First-principles data

According to r2SCAN+rVV10 on r2SCAN geometries, the recoil ejection of F from the surface of initially clean Al(110) surface with F at a coverage of 17.8 × 10¹⁴ cm⁻² (kick along the outward normal to the F atom, which has 2 F-Al bonds to the surface and is outermost, 0.90 nm² cell at 0 K) (remark: the same calculation in r2SCAN missed its lab check on differences between elements' cohesive energies) has a frozen-atom removal energy (to take neutral F far away with every atom frozen) of 8.02 eV.
At the HSE06 on r2SCAN geometries level, an O atom (of a hydroxyl; neighbours Zn at 2.02 Å (which has 4 O), In at 2.15 Å (6 O), In at 2.26 Å (6 O); H at 1.003 Å; 1.0 Å from the defect) at interstitial H (charge +1; as a hydroxyl; nearest metals Zn at 2.2 Å, Zn at 2.5 Å, In at 2.6 Å, In at 2.6 Å and In at 2.8 Å) in amorphous indium-zinc oxide (1:2 In:Zn) (remark: such values missed their lab check; a learned potential made the glass) shows a quadrupole coupling C_Q of ¹⁷O of -4.17 MHz and a field-gradient asymmetry η of 0.42.
At the HSE06 level, a Si dangling bond (backed by two Si and one Ge, a centre of the Pb family) near the interface of SiO2 on biaxially strained Si0.75Ge0.25(001) (in-plane lattice constant of Si) (0.9 Å into the Si0.75Ge0.25 from interface 1, total charge 0, reaction: Si-F + H2O → Si-OH + HF) (remark: one path at one site in one model; not checked against measurements) shows an energy of the transition state relative to the neutral passivated site alone and H2O in the gas of 1.08 eV and an energy of the final state relative to the neutral passivated site alone and H2O in the gas of 0.11 eV.
At the DD-r2SCAN level, a magnesium–beryllium defect pair (Mg_Al–Be_Al) in aluminium nitride (in its lowest form at each charge) (remark: the pair may not be bound; its two charges lie on unlike sites or axes; not checked against measurements) shows a transition level above valence band (-1/-2) of 2.18 eV, a pressure coefficient of the transition level's height above the valence band (-1/-2) of 3 meV/GPa and a pressure coefficient of the transition level's depth below the conduction band (-1/-2) of 40 meV/GPa.
According to DD-r2SCAN, Mg on Hf's site next to Ti on Hf's site in HfZrO4 (Pc) (an ordered alloy, in its lowest form at each charge) (remark: its two charges lie on unlike sites or axes; not checked against measurements) has a transition level above valence band (0/-2) of 1.42 eV, a pressure coefficient of the transition level's height above the valence band (0/-2) of 5 meV/GPa and a pressure coefficient of the transition level's depth below the conduction band (0/-2) of 9 meV/GPa.
At the r2SCAN on r2SCAN+rVV10 geometries level, the reaction Si-O + H2S → Si-SH + H-O of one molecule with one Si-O bond in organosilicate glass (SiCOH) with one methyl group to each Si (modelled as Si22C22O33H66) (at one 1.64 Å bond picked for a low transition state, with the attacked Si bonded to 3 O and 1 C, and the leaving O to 2 Si at an angle of 127° to the bond) (remark: barely checked against measurements; the glass is a bond-switching model; probably about 0.2 eV too low, to judge by coupled cluster on molecules) shows a transition-state energy (relative to the free gas and the empty glass) of 1.60 eV and an activation barrier (from the molecule's lowest state beside the bond) of 1.78 eV.
According to r2SCAN, the 11 non-hydroxyl O atoms (those within 4 Å of the defect) at interstitial H (charge +1; as a hydroxyl; nearest metals In at 2.7 Å, In at 2.8 Å, In at 3.0 Å, Ga at 3.2 Å and Ga at 3.3 Å) in amorphous InGaZnO4 of low density (5.53 g/cm³) (remark: not checked against measurements; a learned potential made the glass; includes a lasting rearrangement of the glass; without the cell's charged background, about 0.2 eV higher per unit of positive charge) has a mean initial-state O 1s binding-energy shift (relative to the same atoms without the defect) of 0.09 eV.
According to BEEF-vdW on rev-vdW-DF2 geometries, an ordered monolayer of the carboxylic acid C11H5F17O2 (R-COOH → RCOO* + H*, R = 1H,1H,2H,2H-perfluorodecyl, H* on a surface anion) on bare wurtzite ZnO(10-10) (remark: not checked against measurements; a small difference, which magnifies errors) has a reaction energy per added molecule (on going from 1.99 to 2.39 per nm², negative if favourable) of -3.1 eV and a reaction energy per added molecule (on going from 2.39 to 2.98 per nm², negative if favourable) of -3.5 eV.
According to ωB97M-V/SMD//B3LYP-D4, the aqueous cleavage of the Si-N bond of SiF3-NHSi(NH2)3 (a cluster model of silicon nitride) by HF (3 further explicit waters, etchant at 1 mol/L, associative path) (remark: this method missed its lab check) has a Gibbs energy of the reactant complex relative to the separated reactants (25 °C) of 5.7 kJ/mol, a Gibbs energy of the first transition state relative to the separated reactants (Si-F forms, 25 °C) of 12.0 kJ/mol, a Gibbs energy of the first intermediate relative to the separated reactants (adduct, 25 °C) of -51.9 kJ/mol, a Gibbs energy of the second transition state relative to the separated reactants (Si-O forms, 25 °C) of -23.1 kJ/mol, a Gibbs energy of the second intermediate relative to the separated reactants (adduct, 25 °C) of -30.1 kJ/mol and a Gibbs energy of the third transition state relative to the separated reactants (2 H transfers, 25 °C) of -2.4 kJ/mol.
According to r2SCAN, a Ga atom (bonded to 4 O; 3.99 Å from the defect) at interstitial H (charge -1; as H on metal; nearest metals Ga at 1.7 Å, In at 1.9 Å, In at 2.9 Å, In at 3.2 Å and Ga at 3.6 Å) in amorphous indium-gallium oxide (2:1 In:Ga) (remark: such values missed their lab check; a learned potential made the glass; usually not the lowest form at this charge) has a quadrupole coupling C_Q of ⁷¹Ga of 13.2 MHz and a field-gradient asymmetry η of 0.64.
At the r2SCAN+rVV10 level, the band of the Si-O stretch of OH bonded to Si (mixed with the motion of the slab's own bonds; the lower in wavenumber of 2 such; 2 modes per cell) at the reacting site after the step O-H* + SiMe3(NC4H8) → O-SiMe2(NC4H8)* + CH4 on (101)-oriented alpha-cristobalite SiO2 with 4.9 Q3 Si-OH surface sites per nm² (1.6 nm² cell) (remark: such values missed their lab check in r2SCAN+rVV10; the product may have lower forms) shows a harmonic wavenumber of the band's lowest mode of 906 cm-1 and a harmonic wavenumber of the band's highest mode of 915 cm-1.
According to harmonic transition-state theory on rev-vdW-DF2, the elementary step AlI3* → AlI2* + I* on Al3Sc(111) (Al/Sc termination, Cl precoverage 8.6 nm⁻²) (1.16 nm² cell) (remark: this method missed its lab check on clean surfaces' barriers; the saddle has no imaginary mode on a rigid slab; any barrier to entering the layer is left out; may be too fast, as any rise to the separated fragments isn't counted) has a log10 of the reaction probability per collision from the gas (300 °C, if the layer doesn't block it) of -7.2.
According to optB88-vdW//rev-vdW-DF2, the reaction Al(Me-amd)(CH3)2* → Al(Me-amd)(CH3)* + CH3* on Al-terminated NiAl(100) (Me-amd: N,N'-dimethylacetamidinate) (remark: this method puts whole depositions too far uphill) has a reaction energy (each species adsorbed separately) of -0.59 eV.
At the r2SCAN ΔSCF on r2SCAN+rVV10 geometries level, a Ga atom (in ClGa; bonded to Cl, and to 3 Rh of the surface) of reacted GaCl3 (split into ClGa (on Rh) and 2 × Cl (on Rh)) on adsorbate-free Rh(111) (coverage 1.01 per nm²) (remark: its lab check passed, but had no case like this; its calibration, in a metal, may not carry over; other products may be lower) shows a core-level Ga 2p3/2 binding energy (from the Fermi level, calibrated to one measured line) of 1116.41 eV.
At the HSE06 level, interstitial O in HfO2 (Pca21) (net spin 0 μB at charge 0 and 1 μB at charge -1) (remark: a lower electronic state was found; one charge is never the lowest (negative U); from an extrapolated curve; such barriers missed their lab check, and real ones can be far lower) shows a classical capture barrier from the configuration-coordinate curves (electron capture at charge 0) of 0.05 eV, a Marcus capture barrier (electron capture at charge 0) of 0.00 eV and a Marcus capture barrier (hole capture at charge -1) of 0.02 eV.
According to r2SCAN, an O atom (bonded to 1 In and 3 Zn; 3.17 Å from the defect) at an O vacancy holding one H (charge -1; as H on metal; the missing O was bonded to 4 Zn; nearest metals Zn at 1.9 Å, Zn at 1.9 Å, Zn at 2.0 Å, Zn at 2.5 Å and In at 3.0 Å) in amorphous In-Zn oxide (In:Zn = 1:5) (remark: not checked against measurements; a learned potential made the glass; it may ionize in a larger cell; metals trap two of the electrons, and in HSE06 such forms are almost never as stable as charge +1; without the cell's charged background, about 0.2 eV higher per unit of positive charge; with the core hole its sign may differ) has an initial-state O 1s binding-energy shift (relative to its element's mean in the defect-free film) of 0.26 eV and an initial-state O 1s binding-energy shift (relative to the same atom without the defect) of 0.02 eV.
According to r2SCAN, cleavage through a sheet of Re on Mo sites in the (001) plane of MoSi2 (I4/mmm) (C11b structure, 2.44 Re per nm² or 1 per 4 primitive cells of the plane, neutral cell, cut between atomic planes 1.33 Å apart, with Si outermost on both sides, with Re on the relaxed surface after cleaving) has a work function (of the face with Re) of 4.59 eV.
At the r2SCAN level, the 13 non-hydroxyl O atoms (those within 4 Å of the defect) at interstitial H (charge +1; as a hydroxyl; nearest metals Ga at 2.3 Å, Zn at 2.4 Å, Zn at 2.4 Å, Ga at 2.7 Å and Zn at 2.7 Å) in amorphous In-Ga-Zn-O (In:Ga:Zn = 1:3:2) (remark: not checked against measurements; a learned potential made the glass; without the cell's charged background, about 0.2 eV higher per unit of positive charge) shows a mean initial-state O 1s binding-energy shift (relative to the same atoms without the defect) of 0.05 eV.
At the PBEsol level, a cluster of 3 Pd atoms on the bare TiC(100) surface (lowest form found, unreacted with the surface) (remark: the same calculation in r2SCAN+rVV10 missed its lab check) shows a binding energy per atom against isolated adatoms (positive if bound) of 0.33 eV, an energy to detach one atom as an isolated adatom of 0.52 eV, an energy per atom relative to the bulk metal of 0.53 eV and a binding energy per atom against free atoms (positive if bound) of 3.92 eV.
At the harmonic transition-state theory on rev-vdW-DF2 level, the reaction AlH(Me-amd)* → Al(Me-amd)* + H* on Ni(111) (Me-amd: N,N'-dimethylacetamidinate) (remark: this method missed its lab check on barriers; no saddle, as the path falls straight to the products) shows a log10 of the forward rate constant in s⁻¹ (200 °C) of 12.3, a log10 of the forward rate constant in s⁻¹ (300 °C) of 12.7, a log10 of the forward rate constant in s⁻¹ (400 °C) of 12.9 and a log10 of the backward rate constant in s⁻¹ (300 °C, per site at unit coverages) of 3.9.
At the TASK level, interstitial In near the interface of a-SiO2 on a-InGaZnO4 (interface model 2) (5.1 Å into the amorphous InGaZnO4 from interface 1, bonded to 5 O at charge +3) (remark: one site in one model; shallow levels aren't counted; includes a wider rearrangement of the stack; the defect moves or rebonds away from this site) shows a stable charge across the gap of amorphous InGaZnO4 of 3 e.
At the PBE0-D3(BJ)/SMD//B3LYP-D4 level, In–O bond cleavage in In(OH)2(H2O)-OIn(OH)2(H2O) (a cluster model of In2O3) by aqueous NH2OH attacking through its O atom (3 further explicit waters, etchant at 1 mol/L, a path on which the metal first binds the new group) (remark: this method missed its lab check; includes the metal's uptake of water; the metal may hold too few waters; forms with a further bridge, which can be much lower, were left out) shows a Gibbs energy of the reactant complex relative to the separated reactants (25 °C) of -30.1 kJ/mol, a Gibbs energy of the first transition state relative to the separated reactants (In-N forms, 25 °C) of -10.6 kJ/mol, a Gibbs energy of the first intermediate relative to the separated reactants (with the bond whole and a new group other than water on the metal, 25 °C) of -55.9 kJ/mol, a Gibbs energy of the second transition state relative to the separated reactants (In-O forms and In-N breaks, 25 °C) of -2.9 kJ/mol and a Gibbs energy of the product complex relative to the separated reactants (25 °C) of -20.0 kJ/mol.
According to CCSD(T)//ωB97X-D3(BJ), the gas-phase dissociative electron attachment e⁻ + YH(OEt)2 → YH(OEt)⁻ + OEt (remark: not checked against measurements; a structure keeps a stray imaginary mode) has a thermochemical threshold energy at 0 K of 4.04 eV.
According to rev-vdW-DF2, the reaction Si2H6* → 2 SiH3* on Si-terminated IrSi(011) (axes b < a < c) precovered with 2.5 CH2CHCH2 per nm² (1.57 nm² cell) (remark: this method missed its lab check on clean surfaces' barriers; the path may rise further; any barrier to entering the layer is left out; only an estimate, as no saddle converged) has an energy of the transition state relative to the gas-phase reactant of -0.12 eV.
At the HISS level, an indium–gallium defect pair (In_Ge–Ga_Ge) in germanium (net spin 0 μB at charge 0 and 1 μB at charge -1) (remark: the pair isn't bound at some charges; such values missed their lab check) shows an emission width at 0 K (electron capture at charge 0) of 0.16 eV.
At the LDA level, polar orthorhombic (Pca21) ZrO2 ((011) film at -3% biaxial strain, uniform polarization reversal with oxygen crossing the cation planes, through Pbcm) (remark: the same calculation in r2SCAN+rVV10 missed its lab check; real films switch at far lower fields) shows an intrinsic coercive field from the path's steepest slope (forward) of 13.4 MV/cm and an intrinsic coercive field from the path's steepest slope (backward) of 13.4 MV/cm.
According to r2SCAN, niobium at the coincidence-lattice interface of rhodium (111) with the (0001) face of β-phase Si3N4 (most stable site, one solute atom per 1.56 nm², matched at 25:3 surface cells, rotated by 30°, Si3N4 strained by 2% and 2%) (remark: an idealized interface, with no sites tried inside the Si3N4) has a shortest Nb-N distance from the solute of 2.04 Å, a shortest Nb-Rh distance from the solute of 2.63 Å, a Bader charge of the Nb solute of 1.68 e, a Hirshfeld magnetic moment of the Nb solute of 0.00 μB and a Voronoi volume of the Nb solute of 14.4 Å³.
According to HSE06 on r2SCAN geometries, Cu on Si's site at the Frank partial of interstitial type in Si (Fd-3m) (Burgers vector 1/3⟨111⟩, line along ⟨110⟩, fault plane (111), core structure: 5/7 ring, with every atom fourfold, one defect per 15.4 Å of line) (remark: the same calculation in r2SCAN missed its lab check) has a binding energy to the dislocation (positive if they attract, Fermi level 0.19 eV above the valence band) of 2.12 eV and a binding energy to the dislocation (positive if they attract, Fermi level 0.8 eV above the valence band) of 2.38 eV.
According to r2SCAN-D4/SMD//B3LYP-D4, aqueous-phase Si-N cleavage by HF + H3PO4 in Si(NH2)3-NH2 (SiN cluster model) (3 further explicit waters, etchant at 1 mol/L, its parts already together, an alternative to the lowest path found, associative path) (remark: this method missed its lab check; rough, as a constrained structure stands in for a saddle; ωB97M-V's Si-N barriers are far below those from measured etch rates) has a Gibbs energy barrier at 25 °C (largest rise from the reactants or any minimum reached first) of 37.7 kJ/mol.
At the r2SCAN on HSE06 geometries level, a nitrogen–gallium defect pair (N_O–Ga_In) in bixbyite diindium trioxide (Ia-3) (charge +3, spin 1, on the In site with 6 O at a mean 2.19 Å, about C1 symmetry) (remark: such values missed their lab check; the ground state is unsure; not corrected for spin contamination) shows a zero-field splitting D (spin-spin part only) of 32709 MHz and a size of the zero-field splitting E (spin-spin part only) of 194 MHz.
According to r2SCAN, a Zn atom (bonded to 3 O; to 4 O without the defect; 1.74 Å from the defect) at an O vacancy (charge 0; the missing O was bonded to 1 In, 1 Ga and 2 Zn; nearest metals Ga at 1.6 Å, Zn at 1.7 Å, In at 2.1 Å, Zn at 2.6 Å and Ga at 3.3 Å) in amorphous In-Ga-Zn-O (In:Ga:Zn = 1:1:4) (remark: such values missed their lab check; a learned potential made the glass) has a quadrupole coupling C_Q of ⁶⁷Zn of -13.1 MHz and a field-gradient asymmetry η of 0.11.
At the B3LYP-D4/C-PCM level, the second transition state in the aqueous oxidation of the Si-H bond of Si(OSiH3)2(SiH3)-H (a cluster model of silicon's native oxide) by peracetic acid with HF (3 further explicit waters, etchant at 1 mol/L, its parts already together, multistep oxidation; at this point: H-O forms, Si-H breaks, O-O breaks and 2 H transfers) shows a Si-H distance (bond to the leaving group) of 1.585 Å and a magnitude of the imaginary frequency of 487 cm-1.